DFT results

When tungsten at the tantalum position (W_{Ta}) in AlB2-type B2Ta (1 in every 8 substituted) is calculated with r2SCAN, the a-axis lattice constant is 3.086 Å, the c is 3.306 Å, the average distance from the dopant site to its 12 nearest neighbors is 2.426 Å and the ΔV/V (per-atom volumes) is -0.568 %.
We ran r2SCAN on lead at the indium position (Pb_{In}) (site 2 of 5) in AlAs4In5Sb2 [#156] (1 in every 15 substituted) and found that its a-axis lattice constant is 4.387 Å, its c is 21.63 Å, its average distance from the dopant site to its 4 nearest neighbors is 2.798 Å and its ΔV/V (per-atom volumes) is 1.148 %.
We ran r2SCAN on boron at the carbon position (B_{C}) in antiperovskite AlCY3 (1 in every 8 substituted) and found that its a-axis lattice constant is 4.904 Å, its average distance from the dopant site to its 6 nearest neighbors is 2.487 Å and its ΔV/V (per-atom volumes) is 0.995 %.
When Ba4Ca3Sr2 [#12] is calculated with r2SCAN, the a-axis lattice constant is 20.14 Å, the unit-cell edge length b is 4.939 Å, the c is 10.56 Å, the density is 2.807 g/cc, the average nearest-neighbor distance is 4.075 Å and the lattice angle β of the conventional cell is 108.0 °.
We ran r2SCAN on Ba2MoS4 [#139] and found that its a-axis lattice constant is 4.674 Å, its c is 16.09 Å, its density is 4.712 g/cc, its average nearest-neighbor distance is 2.630 Å and its average distance from S to the nearest atom is 2.466 Å.
When Ca3InN3 [#176] is calculated with r2SCAN, the a-axis lattice constant is 7.420 Å and the c is 5.046 Å.
We ran HSE06 on Br6Cs2IrLi [#164] and found that its a-axis lattice constant is 7.666 Å and its c is 6.530 Å.
We ran PBEsol on CoMnPtTi [#216] and found that its a-axis lattice constant is 6.010 Å.
We ran r2SCAN on palladium at the ruthenium position (Pd_{Ru}) (site 1 of 4) in Co5Rh3Ru4 [#156] (dopant: Pd, 25%) and found that its a-axis lattice constant is 2.650 Å, its c is 25.17 Å, its average distance from the dopant site to its 12 nearest neighbors is 2.678 Å and its ΔV/V (per-atom volumes) is 1.002 %.
When MoSe4Ti [#12] is calculated with r2SCAN+D3(BJ), the a-axis lattice constant is 26.20 Å, the unit-cell edge length b is 3.361 Å, the c is 5.905 Å, the density is 6.027 g/cc, the average nearest-neighbor distance is 2.528 Å and the lattice angle β of the conventional cell is 102.9 °.
We ran r2SCAN on Ag5Cu2 [#12] and found that its a-axis lattice constant is 9.577 Å, its unit-cell edge length b is 2.880 Å and its c is 7.944 Å.
We ran r2SCAN on Ag2CuSn [#6] and found that its a-axis lattice constant is 5.861 Å, its unit-cell edge length b is 4.604 Å, its c is 10.28 Å and its lattice angle β of the conventional cell is 90.75 °.
When Ir4Mg3Zr [#123] is calculated with r2SCAN, the a-axis lattice constant is 4.443 Å and the c is 6.269 Å.
When sulfur at the oxygen position (S_{O}) (site 2 of 3) in O8P2RbTa [#12] (1 in every 24 substituted) is calculated with r2SCAN, the a-axis lattice constant is 8.703 Å, the unit-cell edge length b is 5.243 Å, the c is 8.649 Å, the average distance from the dopant atom to the nearest neighboring atom is 1.932 Å and the ΔV/V (per-atom volumes) is 3.511 %.
We ran r2SCAN on VCoGe [Pnma] and found that its a-axis lattice constant is 6.019 Å, its unit-cell edge length b is 3.634 Å, its c is 6.899 Å, its density is 8.033 g/cc, its average nearest-neighbor distance is 2.375 Å and its minimum distance between any two atoms is 2.296 Å.
We ran r2SCAN on C4Ta2Ti3 [#12] and found that its a-axis lattice constant is 10.21 Å, its unit-cell edge length b is 3.107 Å and its c is 7.528 Å.
We ran r2SCAN on FeO8PtSr4 [#65] and found that its a-axis lattice constant is 5.536 Å, its unit-cell edge length b is 12.46 Å, its c is 5.542 Å, its density is 6.337 g/cc, its average nearest-neighbor distance is 2.101 Å and its avg. distance from Sr to its 9 NNs is 2.685 Å.
We ran r2SCAN on potassium at the cesium position (K_{Cs}) in At3CaCs [#194] (1 in every 6 substituted) and found that its a-axis lattice constant is 8.694 Å, its c is 7.705 Å and its ΔV/V (per-atom volumes) is -0.462 %.
When Ca2Cl2S [#166] is calculated with r2SCAN+D3(BJ), the a-axis lattice constant is 4.037 Å, the c is 27.13 Å, the density is 2.382 g/cc, the average nearest-neighbor distance is 2.749 Å and the avg. distance from Ca to its 6 NNs is 2.786 Å.
When nickel at the copper position (Ni_{Cu}) in AgCuGeHgS4 [#82] (1 in every 4 substituted) is calculated with r2SCAN, the a-axis lattice constant is 5.629 Å, the c is 10.80 Å, the average distance from the dopant site to its 4 nearest neighbors is 2.237 Å and the ΔV/V (per-atom volumes) is -0.140 %.
We ran r2SCAN on Al2As2InSb [#156] and found that its a-axis lattice constant is 4.202 Å and its c is 20.93 Å.
When bromine at the chlorine position (Br_{Cl}) in Cl2O6Sr [#43] (1 in every 8 substituted) is calculated with r2SCAN, the a-axis lattice constant is 11.55 Å, the unit-cell edge length b is 12.62 Å, the c is 7.471 Å, the average distance from the dopant site to its 3 nearest neighbors is 1.665 Å and the ΔV/V (per-atom volumes) is 0.841 %.
We ran r2SCAN on copper at the nickel position (Cu_{Ni}) in NiY2Zn [#225] (dopant: Cu, 12.5%) and found that its a-axis lattice constant is 6.941 Å, its average distance from the dopant site to its 8 nearest neighbors is 3.037 Å and its ΔV/V (per-atom volumes) is 0.616 %.
When cadmium at the gallium position (Cd_{Ga}) in a sheet of GaHgITe (1 in every 9 substituted) is calculated with r2SCAN, the a-axis lattice constant is 4.207 Å, the vertical height h between the lowest and highest atoms is 5.608 Å, the average distance from the dopant site to its 4 nearest neighbors is 2.802 Å and the relative change in area per atom is 2.133 %.
When molybdenum at the zirconium position (Mo_{Zr}) (14-fold site) in GeNZr3 [#63] (1 in every 18 substituted) is calculated with r2SCAN, the a-axis lattice constant is 3.470 Å, the unit-cell edge length b is 11.21 Å, the c is 8.564 Å, the average distance from the dopant site to its 2 nearest neighbors is 2.183 Å and the ΔV/V (per-atom volumes) is -1.446 %.
We ran r2SCAN on AsLa2O2SbZn2 [#99] and found that its a-axis lattice constant is 4.158 Å and its c is 9.366 Å.
When indium at the hafnium position (In_{Hf}) in cotunnite HfO2 (1 in every 8 substituted) is calculated with r2SCAN, the a-axis lattice constant is 5.577 Å, the unit-cell edge length b is 3.335 Å, the c is 6.480 Å, the average distance from the dopant site to its 9 nearest neighbors is 2.356 Å and the ΔV/V (per-atom volumes) is 1.394 %.
When BiLi2NaO4 [#69] is calculated with r2SCAN, the a-axis lattice constant is 6.274 Å, the unit-cell edge length b is 6.272 Å, the c is 8.729 Å, the density is 5.991 g/cc, the average nearest-neighbor distance is 2.119 Å and the avg. distance from Li to its 6 NNs is 2.211 Å.
We ran r2SCAN on indium at the aluminum position (In_{Al}) in Al4LaRhSi2 [#123] (1 in every 16 substituted) and found that its a-axis lattice constant is 4.265 Å, its c is 8.091 Å, its average distance from the dopant site to its 9 nearest neighbors is 2.848 Å and its ΔV/V (per-atom volumes) is 1.393 %.
When AlCa2Zn3 [#194] is calculated with r2SCAN, the a-axis lattice constant is 5.614 Å and the c is 8.742 Å.
When Sb substituting for Ta (site 1 of 3) in TaSe2 [P-6m2] (1 in 12) is calculated with r2SCAN+D3(BJ), the a-axis lattice constant is 3.486 Å, the c is 25.66 Å, the average distance from the dopant site to its 6 nearest neighbors is 2.784 Å and the ΔV/V (per-atom volumes) is 2.315 %.
When Pb4Sn2SeTe5 [P3m1] is calculated with r2SCAN, the a-axis lattice constant is 4.540 Å.